First-principles data

We ran transition-state theory on rev-vdW-DF2//r2SCAN+rVV10 (no better than guessing on published processes) on the initial uptake of MoCl5 after the inhibitor butylphosphonic acid (100 Pa; a layer with a one-molecule gap in each cell wherever it stays) on bare Mo(110) versus amorphous HfO2 with 6.7 OH per nm² (precursor at 10 Pa) (remark: this method missed its lab check on sticking probabilities; first steps on ideal surfaces, not a film's selectivity; one patch of a glass that a learned potential made; the limits are for a further step that takes 1 s or no time; this approach missed its lab check on selectivity; uptake on HfO2 is rough) and found that its minimum log10 ratio of the uptake rate on Mo(110) to that on HfO$_{2}$ at 250 °C is -4.7 and its upper end of the range of log10(rate on Mo(110) / rate on HfO$_{2}$) for uptake at 250 °C is 0.5.